substrate-free Hf0.5Zr0.5O2 film with a thickness of 5 cation layers, cut parallel to the (111) plane of the polar Pca21 crystal, polar along c, Hf and Zr ordered in alternate layers, after adsorption of 3 NH3 on each face of the 45 Å² cell / r2SCAN+rVV10 (remark: not checked against measurements) / E_rel of the parent crystal (reference: bulk monoclinic P21/c) 38.7 meV per cation
a free-standing (001) film of 6 cation layers cut from tetragonal (P42/nmc) HfO2, indexed on a 3.6 × 3.6 × 5.2 Å cell, 2×1 cell, bare / one-shot HSE06 on r2SCAN+rVV10 orbitals and geometries (remark: not checked against measurements) / E_rel of the parent crystal (reference: bulk monoclinic P21/c) 155.5 meV per cation
substrate-free ZrO2 film 8 cation layers thick, cut parallel to the (112) plane of the tetragonal P42/nmc crystal, indexed in a 3.6 × 3.6 × 5.2 Å basis, double-sided HF adsorption, 3 per side per 37 Å² cell / one-shot HSE06 on r2SCAN+rVV10 orbitals and geometries (remark: not checked against measurements) / E_rel of the parent crystal (reference: bulk monoclinic P21/c) 96.6 meV per cation